optB88-vdW predicts that S substituting for B in alpha-MoB2 [P6/mmm] (1 in 16) has a density of states within about 0.4 eV of the Fermi energy of 0.303 states/eV per atom.
DFT (PBE) predicts that the neutral Ag vacancy (V<sub>Ag</sub>) in hexagonal silver oxide (27-atom cell) has a density of states within about 0.4 eV of the Fermi energy of 0.619 states/eV per atom.
PET-MAD-S 1.6 (machine-learned potential) predicts that the (11-20) surface of MoSi3C4 [P3m1] (6.2 Å film) has a surface energy γ of 2.4 J m⁻².
MACE-MPA-0 (machine-learned potential) gives CoNi2Cu3 [Pmmm] (remark: without LO-TO splitting) a highest optical phonon frequency at Γ of 256 cm^-1.
DFT (PBEsol) predicts that monoclinic Ge<sub>6</sub>Si<sub>5</sub>Sn [Pm, no. 6] (remark: doubtful: the gap is so narrow that the bands may be inverted) has an orientationally averaged effective hole mass (harmonic average) of 0.123 m0.
DFT (PBE) predicts that monoclinic Cd₁₀SeSTe₈ [No. 6] has an orientationally averaged effective hole mass (harmonic average) of 0.141 m0.
MACE-MPA-0 (machine-learned potential) gives the neutral Al vacancy (V<sub>Al</sub>) in a sheet of aluminum chloride (32-atom cell, Al-rich) a formation energy of 7.6 eV.
HSE06@PBE gives a 2D slab of berndtite (tin disulfide) [P-3m1, no. 164] (2 layers) a calculated band-gap energy of 2.3 eV. When SnS2 (P-3m1) is measured, the band gap is 2.27 eV (monolayer).
DFT (PBEsol) predicts that orthorhombic hafnium [Cmcm, no. 63] has a density of states within about 0.4 eV of the Fermi energy of 0.881 states/eV per atom, an isotropically averaged Drude plasma energy of 4.257 eV and an orientationally averaged ρλ figure of merit of 13.52 10⁻¹⁶ Ω m².
PET-OMAD-S (machine-learned potential) gives substitutional C on the P site (C<sub>P</sub>) (site 1 of 2) in monoclinic F<sub>3</sub>P<sub>3</sub>Pb<sub>2</sub>Ti<sub>2</sub> [P2/m, no. 10] (1 in 9) a substitution energy of 2.2 eV.
PW91 gives tetragonal Br<sub>4</sub>Cl<sub>2</sub>Rb<sub>2</sub>Sn [I4/mmm, no. 139] a calculated band-gap energy of 1.3 eV.
revPBE+D3(BJ) predicts that a (001) slab of monoclinic GeO<sub>4</sub>Si [P2<sub>1</sub>, no. 4] (21.1 Å film) (remark: doubtful: it includes the strain energy of another functional's geometry) has a surface energy γ of 1.5 J m⁻².
PET-OMat-S (machine-learned potential) gives a (10-10) slab of trigonal CSi<sub>2</sub> [P-3m1, no. 164] (8.3 Å film) a surface energy γ of 1.3 J m⁻².
RPBE predicts that a (100) slab of orthorhombic PtSi<sub>2</sub>Ti [Pmn2<sub>1</sub>, no. 31] (8.0 Å film) (remark: doubtful: it includes the strain energy of another functional's geometry) has a surface energy γ of 0.9 J m⁻².
DFT-LDA predicts that a (001) slab of tetragonal C<sub>3</sub>ScZr<sub>2</sub> [I4/mmm, no. 139] (13.8 Å film) has a workfunction of 4.6 eV.
MACE-MPA-0 (machine-learned potential) gives rhombohedral CdO<sub>2</sub>Zn [R3m, no. 160] a mean atomic volume of 15 Å^3/atom.